Simulation summary

r2SCAN + SOC predicts that CrB-type CaSi (remark: not checked against measurements) has a product ρλ of resistivity and mean free path (constant mean free path, along a) of 31.5 ×10⁻¹⁶ Ω m², a product ρλ of resistivity and mean free path (constant mean free path, along b) of 53.4 ×10⁻¹⁶ Ω m², a product ρλ of resistivity and mean free path (constant mean free path, along c) of 21.7 ×10⁻¹⁶ Ω m² and a product ρλ of resistivity and mean free path (constant mean free path, averaged over directions) of 31.0 ×10⁻¹⁶ Ω m².
LAK gives hexagonal LaPt2B (P6222) (r2SCAN-relaxed structure) a product ρλ of resistivity and mean free path (constant mean free path, along a) of 35.3 ×10⁻¹⁶ Ω m², a product ρλ of resistivity and mean free path (constant mean free path, along c) of 22.3 ×10⁻¹⁶ Ω m² and a product ρλ of resistivity and mean free path (constant mean free path, from the conductivity's mean over directions) of 29.6 ×10⁻¹⁶ Ω m².
r²SCAN gives hexagonal YPdZn (P-62m) (r2SCAN-relaxed structure) a product ρλ of resistivity and mean free path (constant mean free path, along a) of 20.1 ×10⁻¹⁶ Ω m², a product ρλ of resistivity and mean free path (constant mean free path, along c) of 9.09 ×10⁻¹⁶ Ω m² and a product ρλ of resistivity and mean free path (constant mean free path, from the conductivity's mean over directions) of 14.3 ×10⁻¹⁶ Ω m².
HSE gives NiPdTe (Pnma) (r2SCAN structure, axes b < c < a) a product ρλ of resistivity and mean free path (constant mean free path, along a) of 22.5 ×10⁻¹⁶ Ω m², a product ρλ of resistivity and mean free path (constant mean free path, along b) of 11.8 ×10⁻¹⁶ Ω m², a product ρλ of resistivity and mean free path (constant mean free path, along c) of 19.7 ×10⁻¹⁶ Ω m² and a product ρλ of resistivity and mean free path (constant mean free path, from the conductivity's mean over directions) of 16.7 ×10⁻¹⁶ Ω m².
r2SCAN + SOC gives η2-CuAl (remark: not checked against measurements) a product ρλ of resistivity and mean free path (constant mean free path, xx, along a) of 14.8 ×10⁻¹⁶ Ω m², a product ρλ of resistivity and mean free path (constant mean free path, yy, along b) of 11.0 ×10⁻¹⁶ Ω m², a product ρλ of resistivity and mean free path (constant mean free path, zz) of 12.0 ×10⁻¹⁶ Ω m², a product ρλ of resistivity and mean free path (constant mean free path, xz) of 1.96 ×10⁻¹⁶ Ω m² and a product ρλ of resistivity and mean free path (constant mean free path, averaged over directions) of 12.3 ×10⁻¹⁶ Ω m².
HSE predicts that hexagonal LiPd (P-6m2) (r2SCAN-relaxed structure) has a product ρλ of resistivity and mean free path (constant mean free path, along a) of 9.49 ×10⁻¹⁶ Ω m², a product ρλ of resistivity and mean free path (constant mean free path, along c) of 32.6 ×10⁻¹⁶ Ω m² and a product ρλ of resistivity and mean free path (constant mean free path, from the conductivity's mean over directions) of 12.4 ×10⁻¹⁶ Ω m².
r2SCAN + SOC gives orthorhombic BaRh3Pb6 (Cmcm) (r2SCAN-optimized geometry with lattice parameters c < a < b) a product ρλ of resistivity and mean free path (constant mean free path, along a) of 42.0 ×10⁻¹⁶ Ω m², a product ρλ of resistivity and mean free path (constant mean free path, along b) of 123 ×10⁻¹⁶ Ω m², a product ρλ of resistivity and mean free path (constant mean free path, along c) of 14.4 ×10⁻¹⁶ Ω m² and a product ρλ of resistivity and mean free path (constant mean free path, from the conductivity's mean over directions) of 29.6 ×10⁻¹⁶ Ω m².
GGA-PBEsol predicts that blue gold (AuIn2) (remark: not checked against measurements) has a product ρλ of resistivity and mean free path (constant mean free path) of 11.1 ×10⁻¹⁶ Ω m².
LAK gives L12 NbRh3 (remark: not checked against measurements) a product ρλ of resistivity and mean free path (constant mean free path) of 9.54 ×10⁻¹⁶ Ω m².
GGA-PBEsol predicts that Nb5Cu4Si4 (I4/m) (r2SCAN structure) has a product ρλ of resistivity and mean free path (constant mean free path, along a) of 30.7 ×10⁻¹⁶ Ω m², a product ρλ of resistivity and mean free path (constant mean free path, along c) of 23.1 ×10⁻¹⁶ Ω m² and a product ρλ of resistivity and mean free path (constant mean free path, from the conductivity's mean over directions) of 27.7 ×10⁻¹⁶ Ω m².
GGA-PBEsol gives A15 Nb3Os (Pm-3n) (r2SCAN-relaxed structure) a product ρλ of resistivity and mean free path (constant mean free path) of 10.8 ×10⁻¹⁶ Ω m².
HSE gives hexagonal HfRhSn (P-62m) (r2SCAN-relaxed structure) a product ρλ of resistivity and mean free path (constant mean free path, along a) of 481 ×10⁻¹⁶ Ω m², a product ρλ of resistivity and mean free path (constant mean free path, along c) of 10.2 ×10⁻¹⁶ Ω m² and a product ρλ of resistivity and mean free path (constant mean free path, from the conductivity's mean over directions) of 29.5 ×10⁻¹⁶ Ω m².
r²SCAN predicts that monoclinic Ca2Os3B5 (C2) (crystal structure from r²SCAN, cell edges b, c, a in order of increasing length) has a product ρλ of resistivity and mean free path (constant mean free path, from the conductivity's mean over directions) of 25.6 ×10⁻¹⁶ Ω m².
HSE gives tetragonal ScCo2Si2 (I4/mmm) (remark: not checked against measurements; this method has a lower state, which isn't used) a product ρλ of resistivity and mean free path (constant mean free path, along a) of 19.8 ×10⁻¹⁶ Ω m², a product ρλ of resistivity and mean free path (constant mean free path, along c) of 9.95 ×10⁻¹⁶ Ω m² and a product ρλ of resistivity and mean free path (constant mean free path, averaged over directions) of 14.9 ×10⁻¹⁶ Ω m².
RPBE predicts that Ti2SnC MAX phase (remark: not checked against measurements) has a product ρλ of resistivity and mean free path (constant mean free path, along a) of 10.7 ×10⁻¹⁶ Ω m², a product ρλ of resistivity and mean free path (constant mean free path, along c) of 28.8 ×10⁻¹⁶ Ω m² and a product ρλ of resistivity and mean free path (constant mean free path, averaged over directions) of 13.6 ×10⁻¹⁶ Ω m².
LAK gives cubic SrMg (Pm-3m) (r2SCAN-relaxed structure) a product ρλ of resistivity and mean free path (constant mean free path) of 13.9 ×10⁻¹⁶ Ω m².
GGA-PBEsol gives tetragonal Cs5Hg19 (I4/m) (r2SCAN-relaxed structure) a product ρλ of resistivity and mean free path (constant mean free path, along a) of 37.5 ×10⁻¹⁶ Ω m², a product ρλ of resistivity and mean free path (constant mean free path, along c) of 72.1 ×10⁻¹⁶ Ω m² and a product ρλ of resistivity and mean free path (constant mean free path, from the conductivity's mean over directions) of 44.6 ×10⁻¹⁶ Ω m².
r²SCAN gives hexagonal BaSn3 (P63/mmc) (r2SCAN-relaxed structure) a product ρλ of resistivity and mean free path (constant mean free path, along a) of 50.2 ×10⁻¹⁶ Ω m², a product ρλ of resistivity and mean free path (constant mean free path, along c) of 8.49 ×10⁻¹⁶ Ω m² and a product ρλ of resistivity and mean free path (constant mean free path, from the conductivity's mean over directions) of 19.0 ×10⁻¹⁶ Ω m².
HSE predicts that L10 CuAu (P4/mmm) (r2SCAN-relaxed structure) (remark: the lattice has imaginary phonons at 295 K in one or more functionals) has a product ρλ of resistivity and mean free path (constant mean free path, along a) of 7.78 ×10⁻¹⁶ Ω m², a product ρλ of resistivity and mean free path (constant mean free path, along c) of 9.01 ×10⁻¹⁶ Ω m² and a product ρλ of resistivity and mean free path (constant mean free path, from the conductivity's mean over directions) of 8.15 ×10⁻¹⁶ Ω m².
TASK gives CaCu5-type YCu5 (remark: not checked against measurements) a product ρλ of resistivity and mean free path (constant mean free path, along a) of 13.7 ×10⁻¹⁶ Ω m², a product ρλ of resistivity and mean free path (constant mean free path, along c) of 6.11 ×10⁻¹⁶ Ω m² and a product ρλ of resistivity and mean free path (constant mean free path, averaged over directions) of 9.68 ×10⁻¹⁶ Ω m².
r2SCAN + SOC gives orthorhombic TaNiAs (Pnma) (r2SCAN cell and atomic positions, with c > a > b) a product ρλ of resistivity and mean free path (constant mean free path, along a) of 73.6 ×10⁻¹⁶ Ω m², a product ρλ of resistivity and mean free path (constant mean free path, along b) of 84.2 ×10⁻¹⁶ Ω m², a product ρλ of resistivity and mean free path (constant mean free path, along c) of 88.9 ×10⁻¹⁶ Ω m² and a product ρλ of resistivity and mean free path (constant mean free path, from the conductivity's mean over directions) of 81.7 ×10⁻¹⁶ Ω m².
HSE gives orthorhombic LaMg2Pd (Cmcm) (at the r2SCAN equilibrium geometry, lattice constants ordered a < c < b) a product ρλ of resistivity and mean free path (constant mean free path, along a) of 14.6 ×10⁻¹⁶ Ω m², a product ρλ of resistivity and mean free path (constant mean free path, along b) of 42.5 ×10⁻¹⁶ Ω m², a product ρλ of resistivity and mean free path (constant mean free path, along c) of 22.3 ×10⁻¹⁶ Ω m² and a product ρλ of resistivity and mean free path (constant mean free path, from the conductivity's mean over directions) of 21.9 ×10⁻¹⁶ Ω m².
r2SCAN + SOC predicts that ScNiSn (P-62m) (r2SCAN structure) has a product ρλ of resistivity and mean free path (constant mean free path, along a) of 161 ×10⁻¹⁶ Ω m², a product ρλ of resistivity and mean free path (constant mean free path, along c) of 10.0 ×10⁻¹⁶ Ω m² and a product ρλ of resistivity and mean free path (constant mean free path, from the conductivity's mean over directions) of 26.8 ×10⁻¹⁶ Ω m².
HSE gives BaMg2 (P63/mmc) (r2SCAN structure) a product ρλ of resistivity and mean free path (constant mean free path, along a) of 18.3 ×10⁻¹⁶ Ω m², a product ρλ of resistivity and mean free path (constant mean free path, along c) of 54.2 ×10⁻¹⁶ Ω m² and a product ρλ of resistivity and mean free path (constant mean free path, from the conductivity's mean over directions) of 23.5 ×10⁻¹⁶ Ω m².